Simulation summary

BaSrZr₂O₆ [Amm2], biaxial ε∥ = -1%, (001) plane
functional: DFT (PBEsol)
calculated smallest direct gap: 3.424 eV

KNbS₃ [R3m]
functional: GW (G0W0@PBE)
calculated smallest direct gap: 2.241 eV

TaO₂F [P4/mmm], ε_[110] = -1.5%, uniaxial
functional: SCAN
calculated smallest direct gap: 2.784 eV
observed: unstrained TaO2F (Pm-3m): optical gap 4.1 eV (powder, diffuse reflectance)

TiO₂-B, ε_[010] = -1%, uniaxial
functional: TPSS
calculated smallest direct gap: 3.071 eV
observed: unstrained TiO2 (anatase, I41/amd): smallest direct gap 3.5 eV